DFT results

bare Mo(110), ordered monolayer of the phosphonic acid C2H7O3P (R-PO(OH)2 → RPO3H* + ½ H2, R = ethyl), 4.09 molecules per nm², 2 per cell by rev-vdW-DF2 => average number of bonds between adsorbate and surface, Nb 3 per molecule, average O–Mo bond length (molecule–surface) 2.27 Å
bare Cu(111) surface, ordered monolayer of the phosphonic acid C6H7O3P (R-PO(OH)2 → RPO3* + H2, R = phenyl), 3.64 molecules per nm², 1 per cell by rev-vdW-DF2 => average number of bonds between adsorbate and surface, Nb 4 per molecule, average O–Cu bond length (molecule–surface) 2.03 Å